orthorhombic Al₃Ti₂V(110) surface (space group #65), Al termination above Ti, Al and Ti by r2SCAN → WF 4.0 eV
orthorhombic In₂Te(001) surface (space group #63), In₂Te termination above In₂Te by r2SCAN+rVV10 → WF 4.4 eV
Y3Pt (space group Pnma), (001) surface, ending in Pt over Y by r2SCAN → WF 3.4 eV
orthorhombic LaPtSi₂(110) surface (space group #63), La termination above Si by r2SCAN → WF 2.9 eV
orthorhombic CuLa₂Pd(011) surface (space group #38), a half-occupied layer of La termination above Cu by r2SCAN → WF 2.8 eV
tetragonal C₄Nb₄Ta(001) surface (space group #87), C4Nb4Ta termination above C4Nb4Ta by r2SCAN → WF 3.7 eV
tetragonal InNi₅P(001) surface (space group #123), NiIn termination above 2 Ni by r2SCAN → WF 4.4 eV
triclinic Br₁₀IrTb₆(001) surface (space group #2), Br termination above Br and Br by r2SCAN+rVV10 → WF 3.8 eV
tetragonal Mg₇Sn(101) surface (space group #139), Mg termination above Mg, Mg, Mg, Mg, Mg and Sn by r2SCAN → WF 3.7 eV
cubic Cr₄InMnS₈(100) surface (space group #216), Cr₂S₂ termination above 2 S by r2SCAN → WF 5.7 eV
tetragonal Mo₃Nb₂Ta(001) surface (space group #123), Nb termination above Mo and Nb by r2SCAN → WF 3.8 eV
cubic BaGaPt(100) surface (space group #198), BaGa termination above Pt by r2SCAN → WF 2.7 eV
tetragonal CoGa₅U(100) surface (space group #123), UCoGa₂ termination above 3 Ga by r2SCAN → WF 3.8 eV
MnN (space group Pmmn), (010) surface, ending in N over Mn by r2SCAN → WF 4.8 eV
orthorhombic Al₁₀Co₂Y(111) surface (space group #63), Al termination above 2 Al by r2SCAN → WF 4.0 eV
monoclinic BaPt₂Sn₂(010) surface (space group #11), BaPt₂Sn₂ termination above BaPt₂Sn₂ by r2SCAN → WF 3.7 eV